Calculations on gaseous TiH2F⁺ (triplet, rearranged, cation of: fluorodihydridotitanium) with ωB97X-D3(BJ) yield a shortest Ti-H distance of 2.108 Å and a Ti-F distance of 1.750 Å.